First-principles data

monoclinic YBi₂SbTe₆ in P2₁/m, no. 11 by r2SCAN+rVV10 => calculated density 6.67 g/cc, decomposition energy ΔEd (compound minus competing phases) 14 meV per atom, cohesive energy per atom 3.30 eV per atom
RuSbTe4 in Pca21 by r2SCAN+rVV10 => calculated density 7.38 g/cc, decomposition energy ΔEd (compound minus competing phases) 73 meV per atom, cohesive energy per atom 3.44 eV per atom, DOS at EF 0.25 per eV per atom
FeSnSe2O6 in P-1 by r2SCAN+U+rVV10 => calculated density 4.98 g/cc, decomposition energy ΔEd (compound minus competing phases) 67 meV per atom
tetragonal Ta₂Au₂Ge in P4/m, no. 83 by r2SCAN => calculated density 15.89 g/cc, decomposition energy ΔEd (compound minus competing phases) 68 meV per atom, cohesive energy per atom 5.50 eV per atom, DOS at EF 0.41 per eV per atom
tetragonal Cr₃Mn₃In₂ in P4/mmm, no. 123 by r2SCAN => calculated density 6.99 g/cc, decomposition energy ΔEd (compound minus competing phases) 74 meV per atom, cohesive energy per atom 3.07 eV per atom, DOS at EF 0.43 per eV per atom
ZnRh2SnO6 in C2/m by r2SCAN+rVV10 => calculated density 7.09 g/cc, decomposition energy ΔEd (compound minus competing phases) 47 meV per atom, cohesive energy per atom 4.75 eV per atom
In4As2Se3 in P1 by r2SCAN+rVV10 => calculated density 5.48 g/cc, decomposition energy ΔEd (compound minus competing phases) 4 meV per atom, cohesive energy per atom 3.29 eV per atom
trigonal PdAs₂S₄ in P3, no. 143 by r2SCAN+rVV10 => calculated density 3.63 g/cc, decomposition energy ΔEd (compound minus competing phases) 76 meV per atom, cohesive energy per atom 3.45 eV per atom
SrMn3O4 in Pnma by r2SCAN+U => calculated density 5.31 g/cc, decomposition energy ΔEd (compound minus competing phases) 44 meV per atom
YGa3Ge in P63mc by r2SCAN => calculated density 5.66 g/cc, decomposition energy ΔEd (compound minus competing phases) 26 meV per atom, cohesive energy per atom 3.75 eV per atom
orthorhombic KNO in Imm2, no. 44 by r2SCAN+rVV10 => calculated density 2.04 g/cc, decomposition energy ΔEd (compound minus competing phases) 121 meV per atom, cohesive energy per atom 3.66 eV per atom
monoclinic Ni₃CuGaGe₃ in Pm, no. 6 by r2SCAN+rVV10 => calculated density 8.15 g/cc, cohesive energy per atom 4.46 eV per atom, DOS at EF 0.287 per eV per atom
Ta2NbO8 in Cmm2 by r2SCAN => calculated density 6.15 g/cc, decomposition energy ΔEd (compound minus competing phases) 120 meV per atom, cohesive energy per atom 6.87 eV per atom, DOS at EF 0.25 per eV per atom
Mn3NbO6 in C2/c by r2SCAN => calculated density 5.10 g/cc, cohesive energy per atom 5.62 eV per atom, DOS at EF 0.323 per eV per atom
Au2AgGa in P1 by r2SCAN => calculated density 13.42 g/cc, decomposition energy ΔEd (compound minus competing phases) 20 meV per atom, cohesive energy per atom 3.27 eV per atom, DOS at EF 0.25 per eV per atom
monoclinic CaNiSnN₂ in P2₁/m, no. 11 by r2SCAN => calculated density 6.42 g/cc, decomposition energy ΔEd (compound minus competing phases) 105 meV per atom, cohesive energy per atom 4.33 eV per atom, DOS at EF 0.21 per eV per atom